Calculated properties

According to DFT-r2SCAN, tetragonal Y₂Rh₅CuSi₂ [#127] has an energy width ΔE of the hyperbolic window of 0.00 eV and a mean imaginary dielectric constant ε₂ due to interband transitions at wavelengths of 800 to 2500 nm of 34.

At the r2SCAN+rVV10 level, monoclinic C₄H₁₀Cl₂FeN₂ [#15] shows a formation enthalpy of -0.34 eV atom⁻¹.